crystal, case, theory, remark, reaction energy (electronic) [eV], "thermodynamic driving force as ΔG of reaction at 200 °C, each gas at 1 bar [eV]", "thermodynamic driving force as ΔG of reaction at 300 °C, each gas at 1 bar [eV]", "thermodynamic driving force as ΔG of reaction at 400 °C, each gas at 1 bar [eV]"
reaction Ru(hfac)2(CO)2(g) + 5/3 O3(g) → Ru(s) + 2 CF3CHO(g) + 3 CF2O(g) + CO2(g) + 4 CO(g), hfac: hexafluoroacetylacetonate, optB88-vdW//rev-vdW-DF2, "this method missed its lab check, putting depositions too far uphill", -6.59, -13.07, -14.32, -15.56
reaction CoCp2(g) + 2 SiH4(g) → CoSi2(s) + 5 C2H2(g) + 4 H2(g), -, r2SCAN+rVV10//rev-vdW-DF2, "this method missed its lab check, putting depositions too far uphill", 9.13, 4.49, 3.63, 2.75
net deposition reaction 5Ti(CH3)Cl3(g) + 18SiH4(g) = Ti5Si3(s) + 15SiH3Cl(g) + 11H2(g) + 5CH4(g), -, rev-vdW-DF2, "this method missed its lab check, putting depositions too far uphill", -3.50, -7.11, -7.89, -8.71
reaction 6 AlH3(N(CH3)3)(g) + PtF6(g) → Pt(s) + 6 AlF(g) + 6 N(CH3)3(g) + 9 H2(g), -, RPBE//rev-vdW-DF2, "this method missed its lab check, putting depositions too far uphill", -9.47, -18.97, -20.81, -22.65
the reaction 2 MoOCl4(g) + 3 SiH4(g) → Mo(s) + MoO2Cl2(g) + 3 SiCl2(g) + 6 H2(g), -, optB88-vdW//rev-vdW-DF2, "this method missed its lab check, putting depositions too far uphill", 0.71, -2.83, -3.50, -4.17
the reaction NiCp2(g) → Ni(s) + 15/2 C(s) + 5/2 CH4(g), -, RPBE//rev-vdW-DF2, "this method missed its lab check, putting depositions too far uphill", -4.35, -5.00, -5.13, -5.24
the reaction W(CO)6(g) + 6 HCOOH(g) → W(s) + 6 CO2(g) + 6 CO(g) + 6 H2(g), -, r2SCAN+rVV10//rev-vdW-DF2, "this method missed its lab check, putting depositions too far uphill", 5.51, -2.53, -3.90, -5.28
the reaction Ni(acac)2(g) + SiH3Cl(g) → NiSi(s) + 2 Hacac(g) + HCl(g), "Hacac: acetylacetone (enol), acac: acetylacetonate", optB88-vdW//rev-vdW-DF2, "this method missed its lab check, putting depositions too far uphill", -0.58, -1.27, -1.42, -1.58